Calculated properties

Crystal & Case & Functional & Remark & Result \\
\hline
OH-terminated α-quartz SiO$_2$(0001) with 9.7 OH nm⁻² as geminal silanols & C atom (in C11H25HfN3; bonded to H, 2 C and Hf; one of 5 alike) of reacted HfCp(NMe2)3 (turned into C11H25HfN3 (with H2 from the slab, on O)), coverage 0.70 per nm² & r2SCAN ΔSCF on r2SCAN+rVV10 geometries & its lab check passed, but had no case like this; other products may be lower & core-level C 1s binding energy (from the vacuum level of the adsorbate-free surface, calibrated to one measured line) 290.97 eV \\
am-InGaZnO$_4$ with a surface OH concentration of 6.9 per nm² & C atom (bonded to 3 H and C; one of 2 alike) of intact adsorbed iPrOH, coverage 0.86 per nm² & PBEsol ΔSCF on r2SCAN+rVV10 geometries & its lab check passed, but had no case like this; one small patch, and a learned potential made the glass; the surface is metastable, as it has a lower form & core-level C 1s binding energy (from the vacuum level of the adsorbate-free surface, calibrated to one measured line) 290.06 eV \\
hydroxylated (-111) surface of monoclinic HfO$_2$ with 2.3 terminal and 2.3 bridging OH groups per nm² & C atom (in C7H12HfNO; bonded to H, 2 C and Hf; one of 5 alike) of the adsorbed product of the step O-Hf(C5H5)(NMe2)2* + H2O → O-Hf(C5H5)(NMe2)(OH)* + HNMe2 (earlier: HfCp(NMe2)3 binds at O-H and loses NMe2 as HNMe2), coverage 0.76 per nm² & HSE06 ΔSCF on r2SCAN+rVV10 geometries & its lab check passed, but had no case like this; the product may have lower forms & core-level C 1s binding energy (from the vacuum level of the adsorbate-free surface, calibrated to one measured line) 290.00 eV \\
bare NiAl(110) surface & C atom (bonded to 3 H and N) of intact adsorbed MeNH2, coverage 1.08 per nm² & RPBE ΔSCF on r2SCAN+rVV10 geometries & its lab check passed, but had no case like this & core-level C 1s binding energy (from the Fermi level, calibrated to one measured line) 286.24 eV \\
bare RuAl(110) surface & C atom (in C4H12N2Si; bonded to 3 H and N; one of 4 alike) of reacted SiH2(NMe2)2 (split into C4H12N2Si (on Al and Ru) and 2 × H (on Ru)), coverage 1.00 per nm² & r2SCAN ΔSCF on r2SCAN+rVV10 geometries & its lab check passed, but had no case like this; other products may be lower; the hole is probably overscreened in this small cell; a charge-transfer final state, so the main line may lie higher & core-level C 1s binding energy (from the Fermi level, calibrated to one measured line) 285.81 eV \\
gaseous tris(tert-butyl)gallium (Ga(tBu)3) & C atom (bonded to 3 H and C; one of 9 alike), isolated molecule & r2SCAN ΔSCF on r2SCAN+rVV10 geometries & its lab check passed, but lacked some of these elements & core-level C 1s binding energy (from the vacuum level, calibrated to one measured line) 289.98 eV; core-level C 1s binding-energy shift (relative to C bonded to 4 H in gaseous CH4) -0.86 eV; initial-state part of the C 1s shift (relative to C bonded to 4 H in gaseous CH4) 0.16 eV; final-state (screening) part of the C 1s shift (relative to C bonded to 4 H in gaseous CH4) -1.02 eV \\
Si(100)-(2×1):F with F–Si–Si–F dimers & C atom (in C2H4O2; bonded to 2 O and C, and to Si of the surface) of reacted acetic acid (inserted into a surface Si-Si bond), coverage 0.85 per nm² & PBEsol ΔSCF on r2SCAN+rVV10 geometries & other products may be lower & core-level C 1s binding energy (from the vacuum level of the adsorbate-free surface, calibrated to one measured line) 293.42 eV \\
clean (010)-oriented NiSi surface (Pnma convention, b shorter than a and c) & C atom (bonded to 3 H and Zn) of intact adsorbed ZnMe2, coverage 0.89 per nm² & PBEsol ΔSCF on r2SCAN+rVV10 geometries & its lab check passed, but had no case like this; the thin slab distorts; the surface is metastable, as it has a lower form; at best metastable, as a reacted form is lower & core-level C 1s binding energy (from the Fermi level, calibrated to one measured line) 282.88 eV \\